DFT results

chalcopyrite ZnGeSb2 (I-42d) by DFT (r2SCAN) -> formation energy -0.05 eV per atom
MoRh3Zn2 (P4/mmm) by PET-OMAD-S (machine-learned potential) -> formation energy -0.33 eV per atom
C4NZr5 (Immm) by PET-OMat-S (machine-learned potential) -> formation energy -1.13 eV per atom
HfAuIn (Cmcm) by optB86b-vdW (remark: doubtful: it includes the strain energy of another functional's geometry) -> formation energy -0.35 eV per atom
MoNTa (P4/nmm) by PET-MAD-S 1.6 (machine-learned potential) -> formation energy -0.89 eV per atom
IRhSe (P21/m) by SevenNet-0+D3(BJ) (machine-learned potential) (remark: doubtful: it relaxed to a cell whose proportions differ from the given one's by over 8%) -> formation energy -0.51 eV per atom
AlFe6Si5 (Immm) by MS-PBEl (remark: doubtful: it includes the strain energy of another functional's geometry) -> formation energy -0.49 eV per atom
Sn2Ge5C (Pm) by hybrid DFT (HSE06) (remark: doubtful: it includes the strain energy of another functional's geometry) -> formation energy 0.38 eV per atom
NaHgF3 (R3c) by DFT (r2SCAN) -> formation energy -2.13 eV per atom
Mg2RhSi (P63/mmc) by DFT (PBEsol) -> formation energy -0.57 eV per atom
ordered In0.2Ga0.8Sb (I-4) by MACE-MPA-0 (machine-learned potential) -> formation energy -0.15 eV per atom
As2GaInORb2 (Cm) by MACE-MPA-0+D3(BJ) (machine-learned potential) -> formation energy -0.84 eV per atom
Cu3SbS4 (Pmn21) by DFT (r2SCAN) (remark: doubtful: it includes the strain energy of another functional's geometry) -> formation energy -0.31 eV per atom [experiment: Cu3SbS4 (I-42m): formation enthalpy -200 kJ/mol (298 K, EMF)]
ordered Ba0.75Sr0.25Au2AlSn (I4mm) by SOGGA11 -> formation energy -0.68 eV per atom
Zr2Ag2In3Sn (Fmmm) by DFT (PBEsol) -> formation energy -0.33 eV per atom
ordered Hf0.2Ti0.8C (I4/mmm) by DFT (PBEsol) -> formation energy -0.90 eV per atom
Zr3TiB2 (Cm) by DFT (PBEsol) -> formation energy -0.47 eV per atom
Cd4S5Sn (I4/mmm) by MACE-MPA-0 (machine-learned potential) -> formation energy -0.48 eV per atom
ordered Ba0.5Sr0.25Ca0.25 (P4mm) by PET-OMat-S (machine-learned potential) -> formation energy 0.02 eV per atom
AsSnTe3 (R3m) by DFT-LDA (remark: doubtful: it includes the strain energy of another functional's geometry) -> formation energy -0.08 eV per atom
CoGe2Nb (P4/nmm) by DFT (r2SCAN) -> formation energy -0.26 eV per atom
Ta2NbW13 (Amm2) by DFT (PBEsol) -> formation energy -0.06 eV per atom
AuCaSr2 (Pnma) by r2SCAN+SOC (remark: doubtful: it includes the strain energy of another functional's geometry) -> formation energy -0.47 eV per atom
Sc3GeS2 (Immm) by r2SCAN+SOC (remark: doubtful: it includes the strain energy of another functional's geometry) -> formation energy -1.79 eV per atom